First-principles data

With ωB97X-D3(BJ), we obtain for the gas-phase protonolysis TS for Nb(CH3)3Cl2 + N2H4 → Nb(NH2NH)(CH3)3Cl + HCl (on the singlet potential energy surface) a length of the breaking Nb–Cl bond of 3.74 angstrom, a Nb-Cl Mayer bond order (breaking bond) of 0.09, a length of the breaking H–N bond of 1.35 angstrom, a H-N Mayer bond order (breaking bond) of 0.32, a length of the forming Nb–N bond of 2.08 angstrom and a Mayer bond index for the forming Nb-N bond of 1.25.